Calculated properties

1. Tl2SnF6 [Fm-3m]: SevenNet-l3i5 (machine-learned potential) Voigt–Reuss–Hill shear modulus 4.62 GPa, aggregate Young's modulus Y (VRH) 12.54 GPa, C<sub>11</sub> 21.73 GPa, C<sub>12</sub> 10.85 GPa, C<sub>44</sub> 4.15 GPa, Poisson's ratio (Voigt–Reuss–Hill average) 0.356
2. ordered Mg<sub>0.75</sub>Zn<sub>0.25</sub>O [Cmmm, no. 65], on the lattice of Mg3MnO4: r²SCAN Voigt–Reuss–Hill shear modulus 101.6 GPa, aggregate Young's modulus Y (VRH) 248.8 GPa, Poisson's ratio (Voigt–Reuss–Hill average) 0.225, longitudinal acoustic velocity (polycrystalline average) 8.134 km s⁻¹, polycrystalline shear wave velocity 4.847 km s⁻¹, elastic Debye temperature θ<sub>D</sub> 748.7 K
3. Co<sub>2</sub>AgAl<sub>3</sub> [P3m1, no. 156]: SevenNet-0 (machine-learned potential) Voigt–Reuss–Hill shear modulus 35.66 GPa, aggregate Young's modulus Y (VRH) 97.70 GPa, C<sub>11</sub> 190.8 GPa, C<sub>12</sub> 114.0 GPa, C<sub>13</sub> 85.06 GPa, C<sub>33</sub> 180.3 GPa
4. Sc3As2Se [P-3m1]: PET-MAD-S 1.6 (machine-learned potential) Voigt–Reuss–Hill shear modulus 53.63 GPa, aggregate Young's modulus Y (VRH) 132.0 GPa, C<sub>11</sub> 151.7 GPa, C<sub>12</sub> 41.84 GPa, C<sub>13</sub> 53.34 GPa, C<sub>33</sub> 135.1 GPa
5. W8Re [I4/mmm]: PET-OMat-S (machine-learned potential) Voigt–Reuss–Hill shear modulus 144.3 GPa, aggregate Young's modulus Y (VRH) 372.5 GPa, C<sub>11</sub> 484.5 GPa, C<sub>12</sub> 201.4 GPa, C<sub>13</sub> 203.1 GPa, C<sub>33</sub> 483.4 GPa
6. TaTe<sub>3</sub>Se [Ama2, no. 40]: HSE Voigt–Reuss–Hill shear modulus 28.23 GPa, aggregate Young's modulus Y (VRH) 69.62 GPa, Poisson's ratio (Voigt–Reuss–Hill average) 0.233, longitudinal acoustic velocity (polycrystalline average) 3.242 km s⁻¹, polycrystalline shear wave velocity 1.913 km s⁻¹, elastic Debye temperature θ<sub>D</sub> 208.6 K
7. Na<sub>2</sub>InBiCl<sub>6</sub> [R3, no. 146]: PET-OMat-S (machine-learned potential) Voigt–Reuss–Hill shear modulus 5.82 GPa, aggregate Young's modulus Y (VRH) 15.66 GPa, C<sub>11</sub> 25.40 GPa, C<sub>12</sub> 14.76 GPa, C<sub>13</sub> 12.75 GPa, C<sub>33</sub> 22.34 GPa
8. Mg<sub>4</sub>S<sub>2</sub>SeTe [P3m1, no. 156]: MACE-MPA-0 (machine-learned potential) Voigt–Reuss–Hill shear modulus 15.56 GPa, aggregate Young's modulus Y (VRH) 41.81 GPa, C<sub>11</sub> 65.47 GPa, C<sub>12</sub> 35.84 GPa, C<sub>13</sub> 32.10 GPa, C<sub>33</sub> 70.11 GPa
9. Co<sub>4</sub>Ni<sub>3</sub>Pd [P2/m, no. 10]: EAM (force field) Voigt–Reuss–Hill shear modulus 62.87 GPa, aggregate Young's modulus Y (VRH) 168.2 GPa, Poisson's ratio (Voigt–Reuss–Hill average) 0.338, longitudinal acoustic velocity (polycrystalline average) 5.269 km s⁻¹, polycrystalline shear wave velocity 2.607 km s⁻¹, elastic Debye temperature θ<sub>D</sub> 384.6 K
10. C5As4 [R3c]: r2SCAN+D3(BJ) (remark: doubtful: the cell is unstable against strain in DFT) Voigt–Reuss–Hill shear modulus 3.88 GPa, aggregate Young's modulus Y (VRH) 9.87 GPa, C<sub>11</sub> 10.90 GPa, C<sub>12</sub> 6.17 GPa, C<sub>13</sub> 3.09 GPa, C<sub>33</sub> 18.33 GPa
11. As<sub>2</sub>S<sub>2</sub>Se [Pnnm, no. 58]: GGA-PBEsol Voigt–Reuss–Hill shear modulus 32.17 GPa, aggregate Young's modulus Y (VRH) 71.01 GPa, ω<sub>max</sub>(Γ) of the simulation cell 275.5 cm-1, Poisson's ratio (Voigt–Reuss–Hill average) 0.104, longitudinal acoustic velocity (polycrystalline average) 4.044 km s⁻¹, polycrystalline shear wave velocity 2.689 km s⁻¹
12. YSc2GaC [P4/mmm], on the lattice of YSc2AlC: MACE-MPA-0 (machine-learned potential) Voigt–Reuss–Hill shear modulus 70.80 GPa, aggregate Young's modulus Y (VRH) 168.3 GPa, C<sub>11</sub> 189.7 GPa, C<sub>12</sub> 51.55 GPa, C<sub>13</sub> 36.77 GPa, C<sub>33</sub> 182.8 GPa
13. 1T-platinum disulphide: r2SCAN+D3(BJ) Voigt–Reuss–Hill shear modulus 36.75 GPa, aggregate Young's modulus Y (VRH) 89.04 GPa, C<sub>11</sub> 215.8 GPa, C<sub>12</sub> 64.58 GPa, C<sub>13</sub> 27.51 GPa
14. NaSrGeNbO<sub>6</sub> [F-43m, no. 216]: GGA-PBEsol Voigt–Reuss–Hill shear modulus 114.4 GPa, aggregate Young's modulus Y (VRH) 285.8 GPa, C<sub>11</sub> 353.3 GPa, C<sub>12</sub> 108.7 GPa, C<sub>44</sub> 109.3 GPa
15. In<sub>5</sub>AlP<sub>3</sub>Sb<sub>3</sub> [P3m1, no. 156]: MACE-MPA-0 (machine-learned potential) Voigt–Reuss–Hill shear modulus 18.81 GPa, aggregate Young's modulus Y (VRH) 50.24 GPa, C<sub>11</sub> 79.60 GPa, C<sub>12</sub> 36.76 GPa, C<sub>13</sub> 33.06 GPa, C<sub>33</sub> 94.12 GPa
16. Cs<sub>2</sub>CaSnO<sub>4</sub> [P1, no. 1]: SevenNet-l3i5 (machine-learned potential) Voigt–Reuss–Hill shear modulus 32.79 GPa, aggregate Young's modulus Y (VRH) 84.16 GPa, ω<sub>max</sub>(Γ) of the simulation cell 506.9 cm-1, total-energy difference E − E(ordered P2/m) 2.511 meV atom⁻¹, Poisson's ratio (Voigt–Reuss–Hill average) 0.283, longitudinal acoustic velocity (polycrystalline average) 4.410 km s⁻¹